clean Ge(100)-p(2×2) with buckled dimers, surface Ge atom (bonded to 3 Ge, and to O of the adsorbate; 0.7 Å below the adsorbate-free surface's top heavy atom) beside intact adsorbed acetic acid, surface coverage 0.78 nm⁻²
functional: HSE06 ΔSCF on r²SCAN+rVV10 geometries
remark: a 3p hole stands in for the 3d one
core-level Ge 3d5/2 binding energy (from the vacuum level of the adsorbate-free surface, calibrated to one measured line): 34.39 eV
core-level Ge 3d5/2 binding-energy shift (relative to the substrate's own line): 0.57 eV

(100)-oriented Si₀.₅Ge₀.₅ with a bare surface (tilted dimers, p(2×2) superstructure), surface Ge atom (bonded to 3 Si, and to C of the adsorbate; 0.5 Å below the adsorbate-free surface's top heavy atom) beside intact adsorbed hexafluoroacetylacetone (enol), surface coverage 0.82 nm⁻²
functional: r²SCAN ΔSCF on r²SCAN+rVV10 geometries
remark: its lab check passed, but had no case like this; one random arrangement of the alloy; a 3p hole stands in for the 3d one
core-level Ge 3d5/2 binding energy (from the vacuum level of the adsorbate-free surface, calibrated to one measured line): 34.17 eV
core-level Ge 3d5/2 binding-energy shift (relative to the substrate's own line): 0.25 eV
initial-state part of the Ge 3d5/2 shift (relative to the substrate's own line): 0.09 eV
final-state (screening) part of the Ge 3d5/2 shift (relative to the substrate's own line): 0.16 eV